Computed values

| Compound | Symmetry | System | Theory | Result |
|---|---|---|---|---|
| Ge2PtTi | Pmc2_1 | (0 1 0)-oriented surface, 12.9 Å film | GGA-PBE | work function 4.82 eV |
| Pd2BiSb | P-6m2 | neutral Sb vacancy, 32-atom cell | r²SCAN | density of states within about 0.4 eV of the Fermi level 0.481 states/eV per atom |